First-principles data

When W3HfS4Se4 (P-6m2) is calculated with PBE+D3(BJ), the density of states within about 0.4 eV of the Fermi level is 0.181 states/eV per atom.